{"compound": "monoclinic O2Zr", "space_group": "P2_1/c, No. 14", "system": "vacancy–Al defect pair (V_O–Al_Zr), charge 0, spin 1/2, on the O site with 3 Zr at a mean 2.09 Å, about C1 symmetry, nucleus: Zr with 6 O at 2.04 to 2.26 Å, with the most spin", "method": "HSE06", "remark": "hardly checked against measurements for such a metal; the orbital term is left out, and may be large; the isotropic part lacks core polarization", "⁹¹Zr dipolar hyperfine term T (A∥ = a_iso + 2T) [MHz]": -15.2}
{"compound": "Nb_6 on bare wz-ZnO(10-10)", "system": "putative global minimum, unreacted with the surface", "method": "GGA-PBEsol", "remark": "the same calculation in r2SCAN+rVV10 missed its lab check; a larger cell may hold a lower, longer shape; rests on an intact structure that is metastable against reacting with the surface; the program warned about an electronic state", "average binding energy per atom of the supported cluster, free-atom reference (positive = bound) [eV]": 5.97}
{"compound": "N dangling bond (backed by two Si) near the interface of Si3N4 on GaN(1-100)", "system": "1.5 Å into the amorphous Si3N4 from interface 1, Fermi level at the VBM of GaN, against H2 molecules", "method": "r²SCAN", "remark": "one site in one model; not checked against measurements", "E^f (q = +1), H-passivated site as reference [eV]": 0.91, "E^f (q = 0), H-passivated site as reference [eV]": 1.80, "E^f (q = -1), H-passivated site as reference [eV]": 3.69}
{"compound": "the reaction HI* → H* + I* on Ru(0001) precovered with 6.9 Cl per nm²", "system": "1.02 nm² cell", "method": "RPBE//rev-vdW-DF2", "remark": "not checked against measurements", "energy change of the surface reaction, each species adsorbed on its own [eV]": -1.07}
{"compound": "gas-phase silylation Co(acac)2 + SiH2Cl2 → Co(SiHCl2)(acac) + Hacac", "system": "Hacac: acetylacetone (enol), acac: acetylacetonate", "method": "transition-state theory with Eckart tunneling on ωB97M-V//ωB97X-D3(BJ)", "remark": "not checked against measurements", "log10(k∞/k_coll) at 100 °C": -25.6, "log10(k∞/k_coll) at 200 °C": -21.3, "log10(k∞/k_coll) at 300 °C": -18.5, "log10(k∞/k_coll) at 400 °C": -16.5}
{"compound": "interstitial O near the interface of amorphous HfO2 on amorphous In2O3", "system": "0.0 Å into the amorphous HfO2 from interface 1, bonded to 1 Hf + 2 O at charge +2, bonded to 2 Hf + 1 In at charge -2, Fermi level at the VBM of amorphous In2O3, against O2 molecules", "method": "HSE06", "remark": "one site in one model; not checked against measurements", "defect formation energy in charge state +1 [eV]": -0.20, "defect formation energy in charge state 0 [eV]": 0.80, "defect formation energy in charge state -2 [eV]": 4.53}
{"compound": "IrSi", "space_group": "Pnma", "system": "interstitial Ni", "method": "r²SCAN", "remark": "not checked against measurements", "solution energy of Ni relative to bulk Ni [eV]": 0.81}
{"compound": "diamond cubic Si", "space_group": "Fd-3m", "system": "Au on Si's site next to interstitial vanadium (V, which isn't a vacancy), in its lowest form at each charge", "method": "r²SCAN", "remark": "the spin is unsure", "Ω_rel at q = 0 [Å3]": 8.7, "min. slope of formation energy vs. (001) biaxial tensile strain across orientational variants of the defect, charge 0 [meV/%]": -67, "(dE_f/dε_∥)_max over orientations, (001) biaxial strain, tension positive, q = 0 [meV/%]": -67, "dE_f/dε for uniaxial stress ∥ [110] (ε > 0 in tension, q = 0, min. over orientations) [meV/%]": -41, "maximum ∂E_form/∂ε over orientations, uniaxial tension along [110] with lateral relaxation, charge state 0 [meV/%]": -22}